Simulation summary

compound & symmetry & system & method & result & measured \\
\hline
Ag2GeSn & P4/mmm & - & DFT (PBEsol) & formation enthalpy 0.10 eV/atom & - \\
CuPt$_2$Ru$_3$Sc$_3$Zr$_3$ & Imm2 & - & r2SCAN meta-GGA & volume per atom 17.3 Å³/atom & - \\
wurtzite cadmium monosulfide & P6$_3$mc & -2% uniaxial strain along [0001] & r2SCAN meta-GGA & static dielectric constant κ 8.9 & unstrained CdS (P63mc): static permittivity 9.53 (compressional-mode transducer orientation) \\
S$_3$SeZr$_2$ & C2/m & - & rVV10 & electron band mass 0.47 m_0 & - \\
Ba$_2$CaO$_3$S$_3$Zn$_3$ & R3 & -3% biaxial strain in the (0001) plane & DFT (PBEsol) & static dielectric constant κ 11.1 & - \\
AgBa$_2$F$_8$La & I4/mmm & - & HSE06 hybrid DFT & calculated smallest direct gap 5.590 eV & - \\
AgAuIn$_2$Zr$_8$ & C2/m & - & HSE06 hybrid DFT & N(E) within ~0.4 eV of E$_F$ 0.642 states/eV per atom; maximum zone-centre phonon frequency ω$_{max}$ of the modelled cell 220.7 1/cm; ΔE$_{mix}$ vs. Cmmm Zr$_4$AgIn and Cmmm Zr$_4$AuIn 0.539 meV per atom & - \\
CsLi$_2$RbTe$_2$ & P4mm & - & DD-RSH-CAM & calculated smallest direct gap 3.624 eV & - \\